According to one-shot HSE06 on r2SCAN+rVV10 orbitals and geometries, a free-standing (-111) film of 6 cation layers cut from monoclinic (P21/c) ZrO2 (bare, doped with 1 Be for Zr and 1 O vacancy per 44 Å² cell, dopants in the middle layers) (remark: not checked against measurements) has a solution energy (taking up wurtzite BeO and giving off monoclinic ZrO2) of 2.955 eV per Be.